Calculated properties

When Pd2Si (P-62m) is calculated with r²SCAN, the mean Bader charge of Si is 0.78 e.

We ran harmonic transition-state theory on optB88-vdW//rev-vdW-DF2 on the reaction CHCCHCHCCH2C* + O* → CCH2CCHCHCC* + OH* on the Ir(100) surface (remark: the same calculation in rev-vdW-DF2 missed its lab check on barriers) and found that its log10 of the forward rate constant in s⁻¹ (200 °C, per site at unit coverages) is -1.0, its log10 of the forward rate constant in s⁻¹ (300 °C, per site at unit coverages) is 1.5, its log10 of the forward rate constant in s⁻¹ (400 °C, per site at unit coverages) is 3.3 and its log10 of the backward rate constant in s⁻¹ (300 °C, per site at unit coverages) is 4.1.

When the aqueous half-reaction [GeCl(OH)4]⁻ + 2 H⁺ + 2 e⁻ ⇌ [GeCl(OH)2]⁻ + 2 H2O is calculated with r2SCAN-D4/SMD//B3LYP-D4 with no outer waters (remark: the same calculation in ωB97M-V/SMD missed its lab check; the method's mean absolute error on like measurements is 0.26 V), the standard reduction potential vs SHE is -0.23 V.

When the F_Se defect in rock salt lead selenide (Fm-3m) (in the growth that favours it most, with chemical potentials relative to the elements of -3.89 eV for F and -1.33 eV for Se) is calculated with r2SCAN+rVV10 with HSE06 band edges + a hydrogenic model with r2SCAN's band mass (remark: not checked against measurements), the formation energy with Fermi level at valence band top (charge 0) is 1.04 eV.

When Rh(acac)(CO)2* → Rh(acac)(CO)* + CO* on Rh(111)/CH3 (6.4 CH3 per nm²) (1.57 nm² cell, acac: acetylacetonate) is calculated with harmonic transition-state theory on r2SCAN+rVV10//rev-vdW-DF2 (remark: the same calculation in rev-vdW-DF2 missed its lab check on clean surfaces' barriers; any barrier to entering the layer is left out; the slab's lower magnetic state isn't used; may be too fast, as any rise to the separated fragments isn't counted), the log10 of the reaction probability per collision from the gas (300 °C, if the layer doesn't block it) is 0.0.

We ran TASK on r2SCAN geometries on Ti-doped InGaZnO4 (R3m, 4% of Zn sites, 4.9×10²⁰ cm⁻³) (crystal with Ga and Zn in separate layers, periodic array of neutral dopants, at the undoped r2SCAN lattice, no spin-orbit coupling) (remark: not checked against measurements) and found that its mean energy of the second-lowest Ti d level in the conduction band (above the valence band edge) is 5.01 eV, its bottom of the second-lowest Ti d level in the conduction band (above the valence band edge) is 4.88 eV, its top of the second-lowest Ti d level in the conduction band (above the valence band edge) is 5.10 eV, its filling of the second-lowest Ti d level in the conduction band is 0.0 % and its share on Ti of the second-lowest Ti d level in the conduction band is 57 %.

We ran r2SCAN+rVV10 with HSE06 band edges on the Fe_i defect in gallium antimonide (GaSb) (remark: an unsure finite-size correction; a lower state may be missing; unreliable, as a larger cell changes the relaxation energy greatly) and found that its relaxation energy (hole capture at charge 0) is 0.14 eV and its mean phonon energy (hole capture at charge 0) is 18 meV.

When a single He atom inserted into amorphous Ta2N (mean over cells, no tunneling) is calculated with PBEsol + harmonic transition-state theory on rescaled r2SCAN geometries and vibrations (remark: not checked against measurements; a cell of the glass isn't fully settled; the settled glass's own saddles weren't calculated, which makes the barrier unsure; mostly host atoms move at a saddle, so the prefactor is poor; a most stable site has a host atom moved to another place, and a lower one may have been missed; one hop may have a higher saddle; for H in metallic glasses such barriers are mostly above the measured ones; a learned potential made the glass; may be off by several orders of magnitude), the log10 of the diffusivity in m²/s (25 °C) is -50.4, the log10 of the diffusivity in m²/s (100 °C) is -41.6 and the log10 of the diffusivity in m²/s (400 °C) is -25.9.

When solute Re atoms in cubic cobalt disilicide (CoSi2) (Fm-3m) (rich limits set by the pure elements or spontaneous vacancies, ignoring other compounds) is calculated with RPBE on r2SCAN geometries (remark: not checked against measurements), the equilibrium activation energy of diffusion as an interstitial, from its most stable site (Co-rich) is 3.19 eV and the equilibrium activation energy of diffusion as an interstitial, from its most stable site (Si-rich) is 2.79 eV.

We ran r²SCAN on the Se–vacancy pair moving on the P sublattice in gallium phosphide (GaP) (path: the lowest for long-range travel, charge -2) (remark: a rival form or path lies close; not checked against measurements) and found that its migration barrier at a hydrostatic volume change of -1.5% is 3.050 eV, its migration barrier at a hydrostatic volume change of +1.5% is 3.092 eV, its migration barrier at +2% biaxial strain in the (001) plane in the most favourable orientation is 3.071 eV, its migration barrier at -1% strain under uniaxial stress along [110] in the most favourable orientation is 3.003 eV and its migration barrier at +1% strain under uniaxial stress along [110] in the most favourable orientation is 3.016 eV.

When the Au_i defect in tetragonal Nb4N3 (I4/mmm) is calculated with r²SCAN, the Bader charge of Au is -1.10 e, the magnetic moment of Au is 0 μB, the relaxation volume is 18.3 Å³, the shortest Au-Nb distance is 2.45 Å and the shortest Au-N distance is 3.09 Å.

When wurtzite GaN with Ca on 16.7% of the cation sites and Si on 16.7% of the cation sites ((0001) film at 0% biaxial strain, one quasi-random Ga32Ca8Si8N48 cell) is calculated with r²SCAN (remark: not checked against measurements), the longitudinal sound speed along c at open circuit is 7.53 km/s.